Computed values

When Nb on a lattice site (Nb_Al) in Al (space group Immm, #71) (1 in every 48 substituted) is calculated with PBEsol, the cell parameter a is 2.859 Å, the lattice parameter b is 2.839 Å, the lattice parameter c is 3.988 Å, the mean distance between the dopant and its 12 nearest neighbours is 2.810 Å and the change in average atomic volume is 0.120 %.